First-principles data

MgHgCu [Imma]
functional: PET-MAD-S 1.6 (machine-learned potential)
polycrystalline shear modulus in the Voigt-Reuss-Hill approximation: 27.32 GPa
polycrystalline Young's modulus (Hill): 73.57 GPa
VRH Poisson's ratio: 0.347
polycrystalline longitudinal sound velocity: 3.596 km/s
transverse acoustic velocity vT in polycrystalline form: 1.742 km/s
Debye temperature derived from elastic moduli: 223.5 K

W₂TiReS₈ [P3m1]
functional: PBE+D3(BJ)
ΔEf: -0.90 eV atom⁻¹

SnS₂, isolated sheet
functional: LDA
CBM depth below vacuum: 5.79 eV

kappa-Fe₃AlC
functional: LDA
remark: doubtful: it includes the strain energy of another functional's geometry
ΔEf: -0.29 eV atom⁻¹

aktashite (Cu₆Hg₃As₄S₁₂), uniaxial [0001] strain of +1.5%
functional: PBEsol
energy difference ΔE with respect to the unstrained lattice: 1.165 meV/atom
σ (uniaxial, tension positive): 1.256 GPa

orthorhombic NiGe, [100] axis strained by +1.6%, remaining dimensions unchanged
functional: PBE
D(E) averaged from about 0.2 eV below to about 0.2 eV above EF: 0.329 states/eV per atom
energy difference ΔE with respect to the unstrained lattice: 2.331 meV/atom
σ (uniaxial, tension positive): 3.320 GPa

ordered Ge₀.₅Si₀.₅O₂ [Cmmm], applied [001]–[100] shear of +2.25%
functional: MACE-MPA-0+D3(BJ) (machine-learned potential)
frequency of the lowest Γ-point optical mode (negative values denote imaginary frequencies): 186.6 1/cm

La₃TiSc₂O₉ [Cmmm], cell parameters taken from La₃TiAl₂O₉
functional: WC
D(E) averaged from about 0.4 eV below to about 0.4 eV above EF: 0.314 states/eV per atom

Pb₃HfNb₂O₉ [Cmmm], biaxial ε∥ = +1.2%, (001) plane
functional: PBE
V/N: 14.2 Å³ per atom

ordered Si₀.₅Ge₀.₅ [R3̄m], uniaxial [112̄0] strain of +1%
functional: GFN1-xTB (tight binding)
frequency of the lowest Γ-point optical mode (negative values denote imaginary frequencies): 64.54 1/cm

B2 NiMn, (001) biaxial strain, ε∥ = +2%, ε⊥ = 0
functional: MEAM (force field)
remark: without LO-TO splitting
top zone-centre optical mode: 294 1/cm

ordered SnS₁.₅Se₀.₅ [Cm]
functional: PBE+D3(BJ)
computed VBM–CBM gap: 0.96 eV